First-principles data

DFT-HSE06 run on Y₂SnTe₄ (Cm, #8) finished: shortest distance from Y to its first shell of neighbours = 3.027 Å, longest distance from Y to its first shell of neighbours = 3.163 Å
DFT-r2SCAN run on Mg₃Y₄Co₂ (P2/m, #10) finished: shortest distance from Y to its first shell of neighbours = 2.679 Å, longest distance from Y to its first shell of neighbours = 2.904 Å